DFT results

At the optB88-vdW level, CoNi$_3$Si$_4$ (space group Pm) shows a D(E) averaged from about 0.2 eV below to about 0.2 eV above E$_F$ of 0.291 states/eV per atom. According to GFN1-xTB (tight binding), ZrWS$_4$ (space group P2/m) (under 1 GPa pressure) (remark: doubtful: it relaxed to a cell whose proportions differ from the given one's by over 8%) has a D(E) averaged from about 0.2 eV below to about 0.2 eV above E$_F$ of 0.887 states/eV per atom. According to PBE+D3(BJ), LiHN2O6 (space group R32) (remark: doubtful) has a D(E) averaged from about 0.2 eV below to about 0.2 eV above E$_F$ of 0.496 states/eV per atom. At the PBEsol level, a two-dimensional crystal of HfNbS$_4$ (isotropic in-plane strain of -1%) shows a D(E) averaged from about 0.2 eV below to about 0.2 eV above E$_F$ of 0.364 states/eV per atom.